DFT results

| Compound | Space group | Case | Functional | Strain energy Es [meV/atom] | Average in-plane normal stress (+ tensile, − compressive) [GPa] |
|---|---|---|---|---|---|
| cubic CsPbBr3 | Pm-3m | +1.5% biaxial strain in the (111) plane | PET-OMat-S (machine-learned potential) | 1.104 | 0.273 |